Compound  Space group  Theory  Result
TiMn4Al3  P4/mmm  r2SCAN meta-GGA  states at the Fermi level per eV per atom of its element (Ti 3d) 0.64; states at the Fermi level per eV per atom of its element (Mn 3d) 0.55; states at the Fermi level per eV per atom of its element (Al 3p) 0.20
Ti2MoIn  P4/mmm  r2SCAN meta-GGA  field gradient Vzz (Ti) 0.65 ×10²¹ V/m²; field gradient's asymmetry (Ti) 0.00; quadrupole coupling size (Ti) 3.88 MHz; highest NQR line (Ti) 0.831 MHz; field gradient Vzz (Mo) 10.7 ×10²¹ V/m²; field gradient's asymmetry (Mo) 0.00